compound  symmetry  case  theory  remark  isotropic ⁶⁹Ga hyperfine coupling a [MHz]  axial ⁶⁹Ga hyperfine coupling b (A∥ = a + 2b) [MHz]
wurtzite GaN  #186  V_N–Be_Ga complex, charge +1, spin 1/2, about C3v symmetry, nucleus: Ga with 3 N at 1.90 to 1.91 Å, with the most spin, mean of 3 alike  PBEsol on HSE06 geometries  this charge is never the stable one; the isotropic part lacks core polarization  185  33.4